K4TlInCl6 (#12)
functional: r²SCAN+SOC
energy of mixing from K2TlCl3 and K2InCl3 in the Immm structure: -0.066 meV/atom